crystal	system	theory	remark	log10 of the reverse rate coefficient in s⁻¹ per surface site at 300 °C, for unit coverages of the reacting species
reaction Ni(iPr-amd)2* + H* → Ni(iPr-amd)* + HiPr-amd* on Al-terminated NiAl(100)	HiPr-amd: N,N'-diisopropylacetamidine, iPr-amd: N,N'-diisopropylacetamidinate	harmonic transition-state theory on optB88-vdW//rev-vdW-DF2	the same calculation in rev-vdW-DF2 missed its lab check on barriers; the path may rise further; only an estimate, as no saddle converged	-28.1